First-principles data

(110) Cu2ZnGeS2Se2 surface (space group Pmn21, #31), 10.0 Å thick film by r2SCAN meta-GGA -> surface energy 0.30 J/m²
(110) ZrW4Mo5 surface (space group P4/mmm, #123), 4.5 Å thick film by vdW-DF3-opt2 (remark: doubtful: it includes the strain energy of another functional's geometry) -> surface energy 3.01 J/m²
(110) LaScGa2 surface (space group Fm-3m, #225), 12.5 Å thick film by r2SCAN meta-GGA -> surface energy 1.01 J/m²
(10-10) Y3Ir2NiAl3 surface (space group P-62m, #189), 6.0 Å thick film by HSE06 hybrid DFT (remark: doubtful: it includes the strain energy of another functional's geometry) -> surface energy 1.58 J/m²